Simulation summary

rhombohedral LiSc₂NbO₆ in No. 146
functional: TASK
calculated Eg: 4.92 eV

Cd3ZnTe2Se2 in Pm, P1 order with 58% unlike pairs
functional: vdW-DF
calculated Eg: 0.71 eV

trigonal LuHBrI in No. 164, ordered, space group P3̄m1, 15% unlike pairs
functional: HSE06+D3
calculated Eg: 3.89 eV

tetragonal Y₃PdZn₂ in No. 123, +2.4% [001] uniaxial strain
functional: DFT-HSE06
calculated Eg: 0.00 eV

trigonal ScGe₂SbTe₅ in No. 156, +1% (0001) biaxial strain
functional: DFT-HSE06
calculated Eg: 0.64 eV

ZrTi2C in Cmmm
functional: DFT-PBEsol
calculated Eg: 0.00 eV

MnNbZn4 in F-43m, on the lattice of TiNbZn4
functional: DFT-PBEsol
calculated Eg: 0.00 eV

tetragonal Nb₃WFe₂ in No. 123, in the ferromagnetic phase
functional: SCAN
calculated Eg: 0.00 eV

InB3P3As in Cm
functional: DFT-r2SCAN
remark: doubtful: the gap is so narrow that the bands may be crossed or inverted
calculated Eg: 0.05 eV

Ba2MnSeO6 in P4/mmm, on the lattice of Ba2MnTeO6
functional: r2SCAN+rVV10
calculated Eg: 0.00 eV

orthorhombic C₄H₁₁NO₂Te in No. 31, under 3 GPa
functional: M11
calculated Eg: 8.84 eV

VTe in Cmcm, -1% biaxial strain in the (001) plane
functional: DFT-HSE06
calculated Eg: 0.51 eV

monoclinic SrSc₂O₄ in No. 12
functional: GW (G₀W₀@r2SCAN)
calculated Eg: 4.88 eV

Pb2SnHgSe4 in P2/m
functional: DFT (LDA)
calculated Eg: 0.00 eV

3R-NbS₂, under 4 GPa
functional: GFN1-xTB (tight binding)
calculated Eg: 0.00 eV
measured: NbS2 (phase not stated) at ambient pressure: band gap 0 eV (a metal, no gap)

trigonal In₂Mg₂O₅ in No. 164
functional: DFT-HSE06
calculated Eg: 3.57 eV

triclinic Sb₉Se₄S₂ in No. 2
functional: BEEF-vdW
calculated Eg: 0.00 eV

Ag2ZnAsSeS3 in Cm, Cm order with 67% unlike pairs
functional: DFT-HSE06
remark: doubtful: the cells may differ in a second way, such as a distortion that only some of them made, so their differences needn't come from the stated change
calculated Eg: 0.00 eV

VCu3 in P4/mmm
functional: DFT-PBEsol
calculated Eg: 0.00 eV

monoclinic Rh₅Ge in No. 12, under 9 GPa
functional: vdW-DF3-opt2
calculated Eg: 0.00 eV

trigonal VW₃S₇Te in No. 156
functional: TASK
calculated Eg: 0.00 eV

tetragonal Ti₃MoC₄ in No. 139
functional: DFT-HSE06
calculated Eg: 0.00 eV

triclinic TiSOCl₆ in No. 2, under 1 GPa
functional: r2SCAN+D3(BJ)
calculated Eg: 2.62 eV

VC in Cmcm
functional: HSEsol
calculated Eg: 0.00 eV
measured: VC (NaCl type, Fm-3m): band gap 0 eV (a metal, no gap)

Ti3Fe2Pd in P4/mmm
functional: DFT-HSE06
calculated Eg: 0.00 eV

wurtzite ZnO in No. 186, +2.4% (101̄0) biaxial strain
functional: r2SCANh
calculated Eg: 1.97 eV
measured: unstrained ZnO (P63mc): band gap 3.4 eV (0 K)

tetragonal CrCo₇ in No. 123, +3% (001) biaxial strain
functional: TASK
calculated Eg: 0.00 eV

orthorhombic ordered Cu₂HgSi₀.₅Ge₀.₅S₄ in No. 38
functional: DFT (LDA)
calculated Eg: 0.20 eV

triclinic C₁₂H₁₂Cl₄N₂Pt in No. 2
functional: HISS
calculated Eg: 2.44 eV

MgMoN2 in P63/mmc
functional: GLLB-SC
calculated Eg: 1.13 eV

triclinic C₆H₂Al₂Cl₂O₄ in No. 2
functional: BEEF-vdW
calculated Eg: 2.49 eV

FePdNi6 in P-6m2
functional: optB88-vdW
calculated Eg: 0.00 eV